DFT results

At the PBEsol on rescaled r2SCAN geometries level, (001) cleavage with Sn replacing Si atoms at the fracture plane in MoSi2 (space group I4/mmm) (C11b structure, 2.44 Sn per nm² or 1 per 4 primitive cells of the plane, neutral cell, cut between atomic planes 1.33 Å apart, with Si outermost on both sides) (remark: not checked against measurements) shows a change in relaxed work of separation per Sn atom (bulk-to-surface segregation energy, negative if embrittling) of -2.48 eV, a relative change in relaxed cleavage energy compared with the pristine crystal of -18.5 % and a relaxed cleavage energy (sum over both faces) of 4.30 J/m².